Simulation summary

DFT-HSE06 run on Ba2LaNbO6 (C2/m), S substituting for O (5-fold site), 1 in 24 finished: substitution energy = 2.81 eV
DFT (LDA) run on Co4NbZr (F-43m), tungsten replacing zirconium (WZr), 1 in every 4 substituted (remark: doubtful: it includes the strain energy of another functional's geometry) finished: substitution energy = 0.91 eV
r2SCAN+D3(BJ) run on ZrSe3 (P21/m), Li substituting for Se (site 2 of 3), 1 in 24 (remark: doubtful) finished: substitution energy = -1.29 eV
r2SCAN+SOC run on InVSe2 (P-6m2), Zn substituting for In, 1 in 9 (remark: doubtful: it includes the strain energy of another functional's geometry) finished: substitution energy = 0.72 eV
r2SCAN+SOC run on face-centered cubic Pt, substitutional magnesium (MgPt), 1 in every 27 substituted finished: substitution energy = -2.52 eV
OFR2 run on Fe2B (I4/mcm), molybdenum replacing iron (MoFe), 1 in every 16 substituted (remark: doubtful: it includes the strain energy of another functional's geometry) finished: substitution energy = 0.63 eV
DFT-PBEsol run on CuUCsS3 (Cmcm), nitrogen replacing sulfur (NS) (6-fold site), 1 in every 18 substituted (remark: doubtful) finished: substitution energy = 0.80 eV
DFT-r2SCAN run on GaRh9W2 (P4/mmm), indium replacing gallium (InGa), 1 in every 4 substituted finished: substitution energy = 0.44 eV
r2SCAN+SOC run on A15 Mo3Sn (Pm-3n), Ir substituting for Sn, 1 in 8 finished: substitution energy = -0.44 eV
rVV10 run on HfSn2S2Se4 (P3m1), Cl substituting for S (next to 3 Hf), 1 in 8 finished: substitution energy = -0.06 eV
DFT-r2SCAN run on Zr3AlC2 MAX phase (P63/mmc), Ca substituting for Zr (6-fold site), 1 in 18 finished: substitution energy = 3.49 eV
DFT-PBEsol run on Ta6Mg3O11 (P-3m1), phosphorus replacing oxygen (PO) (next to 4 Ta), 1 in every 22 substituted finished: substitution energy = 6.19 eV
DFT (LDA) run on IrO2 (P42/mnm), tellurium replacing iridium (TeIr), 1 in every 16 substituted (remark: doubtful: it includes the strain energy of another functional's geometry) finished: substitution energy = 0.89 eV
DFT (LDA) run on Bi2CaLi2Na2 (R-3m), tin replacing bismuth (SnBi), 1 in every 8 substituted (remark: doubtful: it includes the strain energy of another functional's geometry) finished: substitution energy = 1.05 eV
rMS-RPBEl run on InCu6O8 (Fm-3m), lead replacing indium (PbIn), 1 in every 4 substituted (remark: doubtful: it includes the strain energy of another functional's geometry) finished: substitution energy = 1.75 eV
DFT (LDA) run on Sn5Pd (Fmmm), zinc replacing palladium (ZnPd), 1 in every 4 substituted (remark: doubtful: it includes the strain energy of another functional's geometry) finished: substitution energy = 1.35 eV
PET-OMat-S+D3(BJ) (machine-learned potential) run on AgNCO (P21/m), Ge substituting for N, 1 in 8 finished: substitution energy = 2.39 eV
DFT-PBEsol run on Ag2SrBaSb2 (P-3m1), arsenic replacing antimony (AsSb), 1 in every 8 substituted finished: substitution energy = 0.04 eV
BEEF-vdW run on Cu2Ti (P63/mmc), zinc replacing copper (ZnCu) (site 1 of 2), 1 in every 24 substituted (remark: doubtful: it includes the strain energy of another functional's geometry) finished: substitution energy = -0.28 eV
DFT-HSE06 run on KZn4P3 (R-3m), As substituting for P (6-fold site), 1 in 12 (remark: doubtful: it includes the strain energy of another functional's geometry) finished: substitution energy = -0.07 eV
DFT-HSE06 run on Ba3Pt7B2 (C2/m), Ga substituting for B, 1 in 6 finished: substitution energy = 0.15 eV
DFT-PBEsol run on L12 Cu3Pt, silver replacing platinum (AgPt), 1 in every 8 substituted finished: substitution energy = 0.63 eV
DFT-r2SCAN run on D03 AlFe3, antimony replacing iron (SbFe) (next to 8 Fe), 1 in every 24 substituted (remark: doubtful) finished: substitution energy = 1.85 eV
r2SCAN+SOC run on PtRh2MgB (P4/mmm), phosphorus replacing boron (PB), 1 in every 8 substituted (remark: doubtful: it includes the strain energy of another functional's geometry) finished: substitution energy = 0.59 eV